crystal & space group & system & functional & remark & result \\
\hline
MgY3N & Pm-3m & - & DFT-HSE06 & - & formation enthalpy -0.80 eV per atom \\
RbMgBi & No. 129 & - & DFT-PBEsol & - & effective mass of electrons 0.06 m_e \\
TaNbAsP & No. 7 & under biaxial strain of +1.5% in the (010) plane & DFT-r2SCAN & - & lowest Γ-point phonon frequency excluding acoustic modes (imaginary reported as negative) 116.5 cm^-1 \\
Pb₂Zn₅S₅Te₂ & No. 160 & lattice parameters set to Cd₂Zn₅S₅Te₂ values & DFT-PBEsol & - & lowest Γ-point phonon frequency excluding acoustic modes (imaginary reported as negative) -42.60 cm^-1 \\
Sr₃Bi₂Se₆ & No. 166 & - & rVV10 & - & effective mass of electrons 0.21 m_e \\
Rh₂Pd₃ & No. 139 & - & r2SCAN+rVV10 & doubtful: it includes the strain energy of another functional's geometry & formation enthalpy 0.10 eV per atom \\
B2NP & P-4m2 & -1.2% biaxial strain in the (110) plane & GFN1-xTB (tight binding) & - & V/N 8.6 Å³/atom \\
MgGa₂HfO₆ & No. 146 & -2.4% strain applied along the [112̄0] axis & DFT-r2SCAN & without LO-TO splitting & highest phonon wavenumber at q = 0 (without LO–TO splitting) 700 cm^-1 \\
MoWN₂ & No. 187 & lattice parameters set to ZrWN₂ values & vdW-DF3-opt1 & - & electronic density of states near the Fermi level (within about 0.2 eV) 0.795 states/eV per atom; Fermi-surface average of v_F 4.097 10⁵ m/s \\
CaCuZn2Sn & Fmm2 & - & DFT-PBEsol & - & electronic density of states near the Fermi level (within about 0.4 eV) 0.441 states/eV per atom; highest Γ-point phonon frequency of the simulation cell 215.1 cm^-1 \\
SrCaO₂ & No. 62 & - & DFT-r2SCAN & without LO-TO splitting & highest phonon wavenumber at q = 0 (without LO–TO splitting) 573 cm^-1 \\
In₂Al₅As₅Sb₂ & No. 160 & - & DFT-r2SCAN & - & effective mass of electrons 0.09 m_e \\